First-principles data

When Y6SbS4 (C2/m, #12) is calculated with r2SCAN meta-GGA, the total magnetic moment per atom is 0.00 μB per atom.
When Sc2RuIn (P4/mmm, #123) is calculated with r2SCAN meta-GGA, the total magnetic moment per atom is 0.00 μB per atom.
When TmCoC2 (Amm2, #38) is calculated with r2SCAN meta-GGA (remark: 4f moments left out), the total magnetic moment per atom is 0.00 μB per atom.
When Na3Sr9Rh2 (P-3m1) is calculated with r2SCAN meta-GGA (remark: the magnetic order is undecided), the total magnetic moment per atom is 0.05 μB per atom.